compound  symmetry  system  theory  remark  highest zone-center phonon [cm⁻¹]
Ge$_{5}$Si  Imm2  +0.75% biaxial strain in the (001) plane  LDA  without LO-TO splitting  391
Li$_{2}$TaNbO$_{6}$ (lithium tantalum niobium oxide)  C2  -  SevenNet-0 (machine-learned potential)  without LO-TO splitting  732